Simulation summary

Q: What does LDA (VWN) give for Sc2Ge2Se3S2 [P-3m1] (remark: doubtful: it includes the strain energy of another functional's geometry)?
A: The Sc₂Ge₂Se₅–Sc₂Ge₂S₅ mixing energy (P3̄m1 endmembers as reference) is 13.87 meV/atom.

Q: What does PET-OMat-S (machine-learned potential) give for Sc₂Ge₂SeS₄ [P3m1, no. 156] (remark: doubtful: it includes the strain energy of another functional's geometry)?
A: The Sc₂Ge₂Se₅–Sc₂Ge₂S₅ mixing energy (P3̄m1 endmembers as reference) is 16.80 meV/atom.

Task: estimate the LDA (VWN) result for Sc₂Ge₂Se₂S₃ [P3m1, no. 156] (remark: doubtful: it includes the strain energy of another functional's geometry).
Answer: Sc₂Ge₂Se₅–Sc₂Ge₂S₅ mixing energy (P3̄m1 endmembers as reference) 11.47 meV/atom